DFT results

Crystal	Symmetry	experiment	Functional	Maximum local spin moment [μ_B]
Sc4Ni3O6F6	I-43m	-	PBE+U	1.810
eskolaite (chromia)	-	ordered moment 2.76 μB (corundum, for Cr)	vdW-DF-cx	2.562